DFT results

monoclinic Nb<sub>6</sub>C<sub>2</sub>O<sub>3</sub>N [#8] was studied in r²SCAN, where its average distance from N to its 5 nearest neighbors equals 2.152 angstrom and its average distance from O to its 5 nearest neighbors equals 2.193 angstrom.